* CsCl-type PdIn, -1.5% (111) biaxial strain: GW (G0W0 from PBE) calculated bandgap energy 0.0 eV; vs experimental value: unstrained PdIn (B2, Pm-3m): band gap 0 eV (a metal, no gap)